Ca3Hf2ZrP6 [C2/m] by DFT-r2SCAN -> worst-axis ρ_0λ 88.7 ×10⁻¹⁶ Ω m²
BaPdSn [P21/c] by DFT-r2SCAN -> worst-axis ρ_0λ 78.1 ×10⁻¹⁶ Ω m²
rhombohedral PdPtCu2 [R3m] by DFT-r2SCAN -> worst-axis ρ_0λ 15.8 ×10⁻¹⁶ Ω m²
tetragonal Ca2Pd4GaAs3 [P-4m2] by DFT-r2SCAN -> worst-axis ρ_0λ 20.0 ×10⁻¹⁶ Ω m²